| Crystal | Space group | Case | experimental value | Method | Remark | Result |
|---|---|---|---|---|---|---|
| tetragonal Zr<sub>2</sub>Si (101) surface | No. 140 | 10.3 Å thick film | - | DFT-PBE | - | work function 2.87 eV |
| monoclinic Sb<sub>4</sub>SeTe<sub>5</sub> (010) surface | No. 8 | 8.5 Å thick film | - | DFT-PBEsol | - | surface energy 0.37 J/m2 |
| Cs<sub>2</sub>SnI<sub>6</sub> double perovskite (111) surface | - | 20.9 Å thick film | - | HSE06@PBE | - | calculated band gap 1.11 eV |
| trigonal Fe<sub>2</sub>Si (10-10) surface | No. 164 | 10.1 Å thick film | - | DFT-PBEsol | - | mean distance to the nearest neighbour 2.342 Å; distance between the film's outermost nuclei 8.994 Å; shortest distance between two atoms 2.318 Å |
| delta-WN (11-20) surface | - | 8.5 Å thick film | - | DFT-PBEsol | - | mean distance to the nearest neighbour 2.119 Å; distance between the film's outermost nuclei 6.973 Å; shortest distance between two atoms 2.080 Å |
| K2PbPCl | Cmmm | (100) surface, 9.8 Å film | - | SCAN | - | calculated band gap 0.00 eV |
| orthorhombic W<sub>2</sub>MoSi<sub>6</sub> | No. 21 | - | - | DFT-PBEsol | - | volume 13.3 Å³/atom |
| rhombohedral Ge<sub>7</sub>Si<sub>3</sub> | No. 160 | neutral V<sub>Si</sub> defect (site 2 of 3), Si-rich case, periodic cell with 30 atoms | - | DFT (LDA) | doubtful: it includes the strain energy of another functional's geometry | formation energy 3.00 eV |
| orthorhombic NbW (100) surface | No. 65 | 8.0 Å thick film | - | SevenNet-0 (machine-learned potential) | - | surface energy 3.35 J/m2 |
| 2H-SnS<sub>2</sub> | - | 2D slab, 2 layers thick | SnS2 (P-3m1): electron affinity 4.2 eV | DFT-r2SCAN | - | electron affinity 5.36 eV |
| cubic Sr<sub>2</sub>MgReO<sub>6</sub> | No. 225 | - | - | DFT-PBEsol | - | largest spin moment on one atom 0.052 μB |
| TiFe | - | (110) slab, approximately 12 Å thick, with Ru on the outermost Fe sites | - | DFT-PBEsol | - | density of states within about 0.2 eV of the Fermi level 0.626 states/eV per atom |
| trigonal Hg<sub>2</sub>SeTe (11-20) surface | No. 156 | 4.6 Å thick film | - | PET-OMat-S (machine-learned potential) | - | surface energy 0.05 J/m2 |
| Pt2AgZn | P4/mmm | Mg substituting for Ag, 1 in 8 | - | DFT-PBE | - | density of states within about 0.4 eV of the Fermi level 0.344 states/eV per atom |
| monoclinic Zr<sub>2</sub>Ti<sub>2</sub>NbN<sub>5</sub> (100) surface | No. 12 | 8.9 Å thick film | - | DFT-PBEsol | - | density of states within about 0.2 eV of the Fermi level 0.513 states/eV per atom |
| GaAs (110) surface | - | 22.4 Å thick film | surface energy 0.86 J/m² (zinc-blende, (110) face) | DFT-PBE | - | surface energy 0.57 J/m2 |
| rhombohedral Sr<sub>2</sub>NI (11-20) surface | No. 166 | 7.9 Å thick film | - | DFT-PBEsol | - | mean distance to the nearest neighbour 2.640 Å; distance between the film's outermost nuclei 6.951 Å; shortest distance between two atoms 2.372 Å |
| rhombohedral Mg<sub>3</sub>ZnO<sub>4</sub> | No. 166 | F<sub>O</sub> defect (next to 3 Mg and 3 Zn), 1 of 16 replaced | - | DFT-PBE | doubtful: it includes the strain energy of another functional's geometry | substitution energy 1.12 eV |
| hexagonal AgCu<sub>2</sub>Sn | No. 187 | - | - | DFT-r2SCAN | - | volume 17.8 Å³/atom |
| cubic MgCu<sub>4</sub>Sn | No. 216 | - | a = 7.044 Å (cubic, ordered Cu2Mg (C15) type, X-ray diffraction) | DFT-r2SCAN | - | lattice constant a 6.992 Å |
| monoclinic AlAsN<sub>2</sub>O | No. 9 | Sn<sub>Al</sub> defect, 1 of 6 replaced | - | DFT-PBEsol | - | lattice constant a 9.556 Å; lattice constant b 5.830 Å; lattice constant c 5.099 Å; mean distance from the doped site to its 4 nearest neighbours 2.117 Å; change in volume per atom 3.239 % |
| SrCaPCl | P4/mmm | (110) surface, 9.1 Å film | - | PBEsol+D3(BJ) | - | ionization energy 3.44 eV |
| 6R-CaSi<sub>2</sub> | No. 166 | - | a = 3.855, c = 30.6 Å (C12), density 2.5 g/cm³ (298 K) | DFT-PBEsol | - | lattice constant a 3.850 Å; lattice constant c 29.82 Å; density 2.506 g/cm³; mean distance to the nearest neighbour 2.586 Å; shortest distance between two atoms 2.363 Å |
| W4Mo | C2/m | (100) surface, 12.9 Å film | - | EAM (force field) | - | surface energy 3.10 J/m2 |
| SnGeO4 | Cmmm | (100) surface, 16.3 Å film | - | PBE0@PBE | - | electron affinity 6.88 eV |
| rhombohedral Pb<sub>3</sub>Sn<sub>2</sub>S<sub>2</sub>Se<sub>3</sub> (11-20) surface | No. 166 | 8.6 Å thick film | - | DFT-PBE | - | ionization energy 4.57 eV |
| rhombohedral TiNiSi<sub>4</sub> (11-20) surface | No. 166 | 7.3 Å thick film | - | DFT-PBE | doubtful: it includes the strain energy of another functional's geometry | surface energy 1.41 J/m2 |
| NiCo2S4 | Fd-3m | As substituting for S, 6.25% As | - | DFT-r2SCAN | - | density of states within about 0.4 eV of the Fermi level 0.517 states/eV per atom |
| TaMo | - | (100) slab, approximately 10 Å thick, with W on the outermost Ta sites | - | vdW-DF-cx | - | density of states within about 0.2 eV of the Fermi level 1.522 states/eV per atom |
| SrPd2Ge2 | I4/mmm | (100) surface, 8.7 Å film | - | DFT-PBEsol | - | density of states within about 0.2 eV of the Fermi level 0.575 states/eV per atom |
| cubic Cd<sub>3</sub>ZnSe<sub>4</sub> | No. 215 | - | - | PET-OMAD-S (machine-learned potential) | - | formation energy -0.59 eV/atom |
| C14 Laves phase TaCo<sub>2</sub> (10-10) surface | - | 8.1 Å thick film | - | DFT-PBEsol | - | surface energy 3.11 J/m2 |